{"compound": "MnCoLuSi₂", "space_group": "I4̄m2, tetragonal", "method": "GGA-PBE", "unit cell dimension a [Å]": 3.862, "c lattice constant [Å]": 9.892, "density [g/cm³]": 7.766, "mean nearest-neighbor separation [Å]": 2.442, "shortest interatomic distance d_min [Å]": 2.306}
{"compound": "scandium diboride", "system": "thin (112̄0)-oriented layer, thickness t ≈ 8 Å", "method": "GGA-PBEsol", "unit cell dimension a [Å]": 3.487, "b [Å]": 5.419, "mean nearest-neighbor separation [Å]": 1.960, "z_max − z_min of the atomic positions [Å]": 6.404}